Computed values

TiO₂ (anatase, 8 f.u.) with Ti partially replaced by 1 Al and 1 Ta, lowest-energy configuration found, relaxed to zero stress, space group P4̄2m, parent anatase axes with a ≤ b; DFT (PBEsol) (remark: not checked against measurements); lattice constant a: 3.766 Å; lattice constant b: 3.766 Å; lattice constant c: 9.596 Å; volume per formula unit: 34.03 Å³
lanthanum-doped Al₀.₆₇Sc₀.₃₃N, hexagonal BN-like polymorph with planarity enforced, 16.7% cation-site doping, film constrained in plane to the (0001) net of the wurtzite phase, equibiaxial strain -3%, alloy modeled by one Al₂₄Sc₁₆La₈N₄₈ SQS; r2SCAN meta-GGA (remark: not checked against measurements); lattice constant a: 3.320 Å; lattice constant c: 5.439 Å
Gd,Ta-codoped polar orthorhombic ZrO₂ (Pca2₁) with 12.5% Gd and 12.5% Ta on the cation sites, cell and ions relaxed to zero stress, single Zr₂₄Gd₄Ta₄O₆₄ SQS cell; HSE06 hybrid DFT (remark: not checked against measurements); lattice constant a: 5.298 Å; lattice constant b: 5.087 Å; lattice constant c: 5.116 Å
ferroelectric Pca21-phase HfO₂ with uncompensated V_O (1.56% of O sites), Hf₃₂O₆₃ supercell, zero stress; DFT-LDA (remark: not checked against measurements); lattice constant a: 5.181 Å; lattice constant b: 4.976 Å; lattice constant c: 4.988 Å
layered hexagonal (held flat) AlN with Mg on 25% of the cation sites and Hf on 25% of the cation sites, stress-free, one quasi-random Al24Mg12Hf12N48 cell; DFT-LDA (remark: not checked against measurements); lattice constant a: 3.462 Å; lattice constant c: 4.279 Å
wurtzite AlN with Sr on 12.5% of the cation sites and Sn on 12.5% of the cation sites, stress-free, one quasi-random Al36Sr6Sn6N48 cell; r2SCAN meta-GGA (remark: not checked against measurements); lattice constant a: 3.264 Å; lattice constant c: 5.220 Å
polar Pca2₁ phase of Hf₀.₅Zr₀.₅O₂ with 6.25 cat.% Sr and compensating vacancies on 3.12% of O sites, (001) layer biaxially strained by 0%, one Hf₁₅Zr₁₅Sr₂O₆₂ quasirandom cell, no configurational averaging; DFT (PBEsol) (remark: not checked against measurements); lattice constant a: 5.266 Å; lattice constant b: 5.040 Å; lattice constant c: 5.107 Å
boron-doped Al₀.₆₇Sc₀.₃₃N, hexagonal BN-like polymorph with planarity enforced, 2.08% cation-site doping, cell and ions relaxed to zero stress, single Al₃₁Sc₁₆BN₄₈ SQS cell; DFT (PBEsol) (remark: not checked against measurements); lattice constant a: 3.412 Å; lattice constant c: 4.303 Å
wurtzite Al₀.₇₅Sc₀.₂₅N doped with 8.33% B on the cation sites, (0001) layer biaxially strained by -3%, one Al₃₂Sc₁₂B₄N₄₈ quasirandom cell, no configurational averaging; DFT (PBEsol) (remark: not checked against measurements); lattice constant a: 3.114 Å; lattice constant c: 5.096 Å
Y,Ta-codoped polar orthorhombic HfO₂ (Pca2₁) with 3.12% Y and 3.12% Ta on the cation sites, cell and ions relaxed to zero stress, single Hf₃₀YTaO₆₄ SQS cell; HSE06 hybrid DFT (remark: not checked against measurements); lattice constant a: 5.250 Å; lattice constant b: 5.039 Å; lattice constant c: 5.067 Å
coherent, periodic multilayer of rock-salt-type MgO and BeO with layers parallel to (110), P21 structure at zero stress, 1 + 1 cation planes per period, a ≤ b (pseudocubic); DFT-LDA (remark: not checked against measurements; the rock-salt cell is probably only metastable); lattice constant a: 4.175 Å; lattice constant b: 4.181 Å; lattice constant c: 4.034 Å; volume per formula unit: 17.60 Å³; largest deviation of a cell angle from 90°: 2.0 degrees
rock-salt AlN with 6.25% of the cations replaced by Be and 2.08% of the N atoms removed for charge neutrality, cell and ions relaxed to zero stress, single Al₄₅Be₃N₄₇ SQS cell; DFT (PBEsol) (remark: not checked against measurements); lattice constant a: 4.038 Å
polar orthorhombic (Pca21) HfO2 with Al on 12.5% of the cation sites, Ce on 6.25% of the cation sites and compensating vacancies on 3.12% of the O sites, stress-free, one quasi-random Hf26Al4Ce2O62 cell; DFT-LDA (remark: not checked against measurements); lattice constant a: 5.181 Å; lattice constant b: 4.937 Å; lattice constant c: 5.004 Å
(010) 180° DW in polar Pca21-phase Hf₀.₉₄₄Ce₀.₀₅₆O₂, tetragonal pattern carried through the wall, polar layers unshifted, one random solid-solution snapshot, N = 216 sites; r²SCAN+rVV10; lattice constant a (of a single domain): 5.249 Å; lattice constant b (of a single domain): 5.044 Å; lattice constant c (of a single domain): 5.069 Å
wurtzite GaN with Sc on 8.33% of the cation sites, (0001) film at 0% biaxial strain, one quasi-random Ga44Sc4N48 cell; r2SCAN meta-GGA (remark: not checked against measurements); lattice constant a: 3.212 Å; lattice constant c: 5.199 Å
rutile TiO2 with 4 Ce for Ti in 8 formula units, one quasi-random cell, stress-free, space group P1, the ideal rutile cell's axes a ≤ b; DFT (PBEsol) (remark: not checked against measurements; the rutile cell is partly reconstructed); lattice constant a: 4.813 Å; lattice constant b: 4.827 Å; lattice constant c: 3.341 Å; volume per formula unit: 38.56 Å³; largest deviation of a cell angle from 90°: 6.3 degrees